First-principles data

Compound & Case & Method & Remark & Energy of the conduction valley at 0.33 of the way from Γ to Z relative to the band edge (undoped host) [eV] & Change on doping in the energy of the conduction valley at 0.33 of the way from Γ to Z relative to the band edge [eV] \\
\hline
Si3Ge (P-4m2) with In on 3.12% of the Ge sites (3.8×10²⁰ cm⁻³) & ordered alloy, periodic array of neutral dopants, at the undoped r2SCAN lattice, no spin-orbit coupling & LAK on r²SCAN geometries & not checked against measurements & 0.156 & -0.001 \\